| Formula | Symmetry | Case | Method | Remark | Result | measured |
|---|---|---|---|---|---|---|
| Li2C2N8·2H2O | P-1 | calculated at 300 K | r²SCAN+rVV10 | - | κ-weighted median phonon lifetime for transport along the most conductive direction 9.9 ps | - |
| AuIn2PuO8 | C2/m | - | r²SCAN+U | - | main component V_zz of the EFG tensor at Au 5.41 ×10²¹ V/m²; η of the EFG at Au 0.65; magnitude of C_Q(Au) 71.6 MHz; frequency of the uppermost Au NQR line 38.2 MHz | - |
| Pb2ZrTiO6(100) [perovskite (110)]/Bi2MoO6(100) interface | - | - | r²SCAN+rVV10 with HSE06 band edges | - | band offset VBM(Pb2ZrTiO6) − VBM(Bi2MoO6) 0.39 eV; band offset CBM(Pb2ZrTiO6) − CBM(Bi2MoO6) 0.46 eV | - |
| Pa-3 MgSe2(100) on Fm-3m PbTe(100) | - | - | r²SCAN+rVV10 with HSE06 band edges | this method missed its lab check | band offset CBM(MgSe2) − CBM(PbTe) 1.52 eV | - |
| BaV8O21 | P-1 | Mo on V's site, site 2i at 0.46 0.18 0.08, in the growth that favours it most | r²SCAN with HSE06 band edges | further charges may be stable | formation energy (E_F = E_g/2) -0.92 eV | - |
| Fe3Ir | P63/mmc | - | r²SCAN + spin-orbit coupling | - | m_orb(Ir) for M ∥ b 0.003 Bohr magnetons; m_orb(Ir) for M ∥ c 0.004 Bohr magnetons | - |
| BaSi7P10 | P1 | - | r2SCAN | - | square root of the a-axis mean-square displacement of Ba at 298 K 0.122 Å; root-mean-square displacement of barium atoms along b at 298 K 0.117 Å; square root of the c-axis mean-square displacement (MSD) of Ba at 298 K 0.124 Å; square root of the a-axis mean-square displacement of Si at 298 K 0.080 Å; root-mean-square displacement of silicon atoms along b at 298 K 0.081 Å; square root of the c-axis mean-square displacement (MSD) of Si at 298 K 0.082 Å | - |
| monoclinic GaTe | - | using the r2SCAN-rVV10 relaxed structure | G0W0 and the Wannier-Mott model, for the lowest exciton, which may be dark or indirect | with the binding by the Wannier–Mott model | theoretical E_g,opt 1.89 eV | band gap 1.7 eV (monoclinic) |